* HfZnCu2S4 (space group P-42m): PET-OMAD-S (machine-learned potential) c44 23.64 GPa, isotropic Poisson ratio (VRH) 0.392, longitudinal wave velocity of the polycrystalline aggregate 4.487 km/s, aggregate shear-wave velocity V_S 1.888 km/s, elastic Debye temperature θ_D 237.4 K
* Ir5Rh3 (space group I-4m2): PET-OMAD-S (machine-learned potential) c44 258.9 GPa, isotropic Poisson ratio (VRH) 0.233, longitudinal wave velocity of the polycrystalline aggregate 5.864 km/s, aggregate shear-wave velocity V_S 3.458 km/s, elastic Debye temperature θ_D 475.2 K
* Ir3TiY2 (space group P4/mmm): PET-MAD-S 1.6 (machine-learned potential) c44 53.45 GPa, isotropic Poisson ratio (VRH) 0.332, longitudinal wave velocity of the polycrystalline aggregate 4.348 km/s, aggregate shear-wave velocity V_S 2.183 km/s, elastic Debye temperature θ_D 277.1 K
* Mo2V3Al2 (space group R-3m): MACE-MPA-0 (machine-learned potential) c44 34.80 GPa, isotropic Poisson ratio (VRH) 0.363, longitudinal wave velocity of the polycrystalline aggregate 6.284 km/s, aggregate shear-wave velocity V_S 2.915 km/s, elastic Debye temperature θ_D 400.6 K
* Pt4Cu3Al (space group I4/mmm): EAM (force field) (remark: doubtful: it relaxed to a cell whose proportions differ from the given one's by over 8%) c44 79.98 GPa, isotropic Poisson ratio (VRH) 0.370, longitudinal wave velocity of the polycrystalline aggregate 4.147 km/s, aggregate shear-wave velocity V_S 1.881 km/s, elastic Debye temperature θ_D 265.9 K
* Sn3P2Se6 (space group P-3): PET-MAD-S 1.6 (machine-learned potential) c44 18.37 GPa, isotropic Poisson ratio (VRH) 0.328, longitudinal wave velocity of the polycrystalline aggregate 3.273 km/s, aggregate shear-wave velocity V_S 1.656 km/s, elastic Debye temperature θ_D 183.0 K
* SbN3 (space group R3): MACE-MPA-0 (machine-learned potential) c44 25.89 GPa, isotropic Poisson ratio (VRH) 0.422, longitudinal wave velocity of the polycrystalline aggregate 4.579 km/s, aggregate shear-wave velocity V_S 1.683 km/s, elastic Debye temperature θ_D 233.9 K
* InGa2AgSc4 (space group R-3m): PET-OMat-S (machine-learned potential) c44 26.12 GPa, isotropic Poisson ratio (VRH) 0.330, longitudinal wave velocity of the polycrystalline aggregate 4.495 km/s, aggregate shear-wave velocity V_S 2.267 km/s, elastic Debye temperature θ_D 277.2 K